| Formula | Symmetry | Case | Method | Remark | Result |
|---|---|---|---|---|---|
| V_O in a-In-Ga-Zn-O (In:Ga:Zn = 3:1:1) | - | 168-atom cell, configuration 4 | HISS + transition-state theory with r²SCAN prefactors | a learned potential made the glass; not checked against measurements | diffusion activation energy of the defect (charge state +2, 100–400 °C) 1.48 eV; lg(D0 / cm² s⁻¹), charge state +2, Arrhenius fit over 100–400 °C 0.2 |
| monoclinic ZrO2 | P21/c | S on O's site, charge +3, spin 1/2, on the O site with 3 Zr at a mean 2.09 Å, about C1 symmetry, nucleus: Zr with 6 O at 2.03 to 2.30 Å and 1 S at 2.98 Å, 2.98 Å from the atom with the most spin | PBEsol on HSE06 geometries | this charge is never the stable one | CQ(⁹¹Zr) -59.1 MHz; local spin population from Voronoi analysis 0.029 electrons |